Task: estimate the ωB97X-D3(BJ) result for the gas-phase ligand exchange Rh(C2H5)Cl2 + Zn(C2H5)2 → Rh(C2H5)2Cl + Zn(C2H5)Cl.
Answer: distance between the newly bonded Rh and C atoms in the first product 1.99 Å, first-product Mayer bond order for the newly created Rh–C bond 1.03, Rh Hirshfeld charge (first product) 0.34 e, length of the new zinc–chlorine bond in the second reaction product 2.11 Å, Mayer bond order of the second product's new zinc–chlorine bond 1.02 and Hirshfeld charge at the Zn center of the second product 0.50 e